## In2AlP3 (0 1 0) [Imm2], slab thickness = 12.2 Å
HSE06@PBE results
calculated bandgap energy: 1.93 eV

## Li2NbBiO6 [R-3]
SevenNet-l3i5 (machine-learned potential) results
remark: without LO-TO splitting
highest Γ-point phonon frequency: 724 1/cm

## Al2NP [R-3m]
DFT (PBEsol) results
a-axis length: 3.136 angstrom
cell parameter along the c axis: 16.63 angstrom

## K6BiSbS8 [Cm]
HSE06@PBE results
remark: doubtful
calculated max. energy gap near EF: 2.249 eV

## PbCdSnTe3 [P3m1]
PET-MAD-S 1.6 (machine-learned potential) results
C44: 21.46 GPa
isotropic Poisson ratio (VRH): 0.323
longitudinal sound speed in the polycrystalline material: 2.995 km s⁻¹
shear sound speed (polycrystalline): 1.533 km s⁻¹
Debye temperature ΘD from the average sound velocity: 161.4 K

## WMoTe4 [P21/m], Sb substituting for Te (site 4 of 4), 6.25% Sb
PBE+D3(BJ) results
a-axis length: 6.340 angstrom
length of lattice vector b: 3.480 angstrom
cell parameter along the c axis: 13.22 angstrom
⟨d⟩ from the doped site to its 3 NNs: 2.814 angstrom
relative change in mean atomic volume: -0.800 %

## Lu2In3N5 (0 1 0) [Immm], slab thickness = 9.5 Å
optB88-vdW results
IP: 4.14 eV

## LaFeSi (1 0 0) [P4/nmm], slab thickness = 16.2 Å
r2SCAN meta-GGA results
remark: doubtful
density of states within about 0.2 eV of the Fermi energy: 0.966 states/eV per atom

## Ta3NbC4 [P-6m2], neutral antisite Ta on the Nb sublattice, simulation box of 32 atoms
DFT (PBE) results
density of states within about 0.4 eV of the Fermi energy: 0.394 states/eV per atom

## ZnGeN2 [R3m], substitutional C on the N site (next to 1 Ge and 3 Zn), (0001) biaxial strain ε∥ = -0.8% (ordered-cell indexing), 1 of 14 sublattice sites
DFT (PBEsol) results
substitutional energy: 3.00 eV

## NbMoN2 (11-20) [P-6m2], slab thickness = 4.4 Å
DFT (PBEsol) results
average nearest-neighbor distance: 2.015 angstrom
slab thickness between the outermost nuclei: 2.883 angstrom
shortest interatomic contact: 1.992 angstrom

## Sc2Ge2S5 [P-3m1], ultrathin sheet, number of layers: 2
r2SCAN+rVV10 results
CBM depth below vacuum: 5.02 eV